Compound & System & Functional & Remark & Result \\
\hline
Rh(111) with 9.1 F per nm² on its terrace & etch step *RhF3 + *F → RhF4(g) (the Rh is an adatom, and takes F from the terrace), 0.99 nm² cell & r2SCAN+rVV10 & not checked against measurements; r2SCAN+rVV10's magnetism here may be an artefact & reaction energy to the adsorbed product in its most stable configuration found -0.84 eV \\
SiI$_3$OC(CH$_3$)(CHC(CH$_3$)(O))* → SiI$_2$OC(CH$_3$)(CHC(CH$_3$)(O))* + I* on Si-terminated NiSi$_2$(111) & - & rev-vdW-DF2 & not checked against measurements; a lower, chelated state may have been missed & ΔE of reaction with adsorbates at infinite separation -1.12 eV \\
bare Pt(111) surface & reaction Si(nPr)(OMe)3 → Si(nPr)(OMe)2* + OMe* (Si(nPr)(OMe)3 = trimethoxy(propyl)silane), simulation cell cross-section 1.07 nm² & optB88-vdW//r2SCAN+rVV10 & not checked against measurements; its electronic state is in doubt & ΔE$_{rxn}$ (separated reactants → adsorbed products) -0.49 eV \\
the reaction N(CH3)2* + HCOOH* → HN(CH3)2* + HCOO* on W(110) & - & RPBE//rev-vdW-DF2 & not checked against measurements & ΔE of reaction with adsorbates at infinite separation -0.51 eV \\
CCHCHC(ads) → 2 CHC(ads) on Ni(111) & - & r2SCAN+rVV10//rev-vdW-DF2 & not checked against measurements & ΔE of reaction with adsorbates at infinite separation 0.21 eV \\
elementary step MoO$_2$(NH$_3$)* → MoO(NH$_3$)* + O* on β-Mo$_2$N(001) (Mo/N termination) & - & r2SCAN+rVV10//rev-vdW-DF2 & this method puts whole depositions too far uphill & ΔE of reaction with adsorbates at infinite separation 1.35 eV \\
Si(100)-(2×1), with one F on each dimer atom & etch step (*Si)2CF2 + F2(g) → (*Si)CF3 + *SiF (F2 breaking the C-Si back bond; once the site has reacted with 1 F2; C in place of the reacting Si atom), 1.18 nm² cell & HSE06-D3(BJ)//r2SCAN+rVV10 & not checked against measurements & reaction energy ΔE$_r$ (product relative to isolated reactants) -5.83 eV; energy change on forming the product from the separated reactants at the most favourable site identified -6.34 eV \\
surface reaction SiF$_3$I_ads → SiF$_2$I_ads + F_ads on C54-type TiSi$_2$(131) terminated by both Si and Ti atoms (axis convention a < b < c) & - & rev-vdW-DF2 & not checked against measurements & ΔE of reaction with adsorbates at infinite separation -1.93 eV \\
AlCl + H → Al + HCl (all species adsorbed on Mo(110)) & - & rev-vdW-DF2 & this method puts whole depositions too far uphill & ΔE of reaction with adsorbates at infinite separation 2.13 eV \\
reaction Ir(CH3CH(CH2)CH3)F5* → Ir(CH3C(CH2)CH3)F5* + H* on Al/Ir-terminated IrAl(110) & - & optB88-vdW//rev-vdW-DF2 & this method puts whole depositions too far uphill; a bond is so stretched that an adsorbate may be little more than its pieces & ΔE of reaction with adsorbates at infinite separation -0.11 eV \\
the reaction Ru(OH)* → Ru* + OH* on Ru(10-15) & - & optB88-vdW//rev-vdW-DF2 & this method puts whole depositions too far uphill & ΔE of reaction with adsorbates at infinite separation -0.10 eV \\
reaction Ir(EtCp)(cod)* → Ir(cod)* + (EtCp)* on Si-terminated IrSi(011) (axes b < a < c) & cod: 1,5-cyclooctadiene & r2SCAN+rVV10//rev-vdW-DF2 & this method puts whole depositions too far uphill & ΔE of reaction with adsorbates at infinite separation -2.41 eV \\
amorphous Al2O3 with 7.2 OH per nm² & reaction O-H* + GaCl3 → O-GaCl2* + HCl, 1.11 nm² cell & r2SCAN+rVV10 & not checked against measurements; one patch of a glass that a learned potential made; other bonds change too; the slab has a lower form & ΔE$_{rxn}$ (separated reactants → adsorbed products) -1.17 eV; ΔE$_{rxn}$ (separated reactants → separated products) -0.78 eV; product desorption energy 0.39 eV \\
amorphous HfO$_2$ film surface with an areal OH density of 6.7/nm² & reaction O-H* + HfCp2Cl2 → O-Hf(C5H5)Cl2* + CpH (HfCp2Cl2 = dichlorobis(cyclopentadienyl)hafnium) at a full inhibitor layer of bis(dimethylamino)dimethylsilane (bound by SiMe2(NMe2)2 + H* → SiC4H12N* + C2H7N; 1.7 per nm²), less one molecule per cell,, simulation cell cross-section 1.19 nm² & rev-vdW-DF2//r2SCAN+rVV10 & not checked against measurements; one patch of a glass that a learned potential made & ΔE$_{rxn}$ (separated reactants → adsorbed products) -1.08 eV; ΔE$_{rxn}$ (separated reactants → separated products) -0.52 eV \\
amorphous SiO$_2$ film surface with an areal OH density of 4.1/nm² & reaction [C6H4N3]* + HfCp(NMe2)3 → NMe2* + [C6H4N3]Hf(C5H5)(NMe2)2 (HfCp(NMe2)3 = (cyclopentadienyl)tris(dimethylamido)hafnium) at a full inhibitor layer of benzotriazole (bound by benzotriazole + OH* → C6H4N3* + H2O; 2.1 per nm²), simulation cell cross-section 1.45 nm² & HSE06-D3(BJ)//r2SCAN+rVV10 & not checked against measurements; one patch of a glass that a learned potential made; the separated products may be too high; the slab has a lower form & ΔE$_{rxn}$ (separated reactants → separated products) -0.45 eV \\
reaction WOF₄* + SiI₃* → WOF₃* + SiFI₃* on the Si-terminated tetragonal WSi₂(112) surface & - & RPBE//rev-vdW-DF2 & this method puts whole depositions too far uphill & ΔE of reaction with adsorbates at infinite separation -0.36 eV \\